First-principles data

Formula & Space group & Method & Remark & Result \\
\hline
TiYAl₂O₆ & P4/mmm, No. 123 & r²SCAN+rVV10 & doubtful: it includes the strain energy of another functional's geometry & formation energy per atom -3.15 eV per atom \\
HfTiS4 & P-4m2 & DFT-PBE & doubtful: it includes the strain energy of another functional's geometry & formation energy per atom -1.11 eV per atom \\
HfTe₂ & P6₃/mmc, No. 194 & DFT (LDA) & - & volume 28.2 Å³/atom \\
Hg4SSeTe2 & P3m1 & Stillinger-Weber (force field) & - & single-crystal elastic constant C44 15.25 GPa; polycrystalline Poisson's ratio ν (Hill average) 0.350; longitudinal sound velocity v_l (polycrystalline) 2.946 km s⁻¹; v_t (polycrystal) 1.416 km s⁻¹; Θ_D (elastic) 152.7 K \\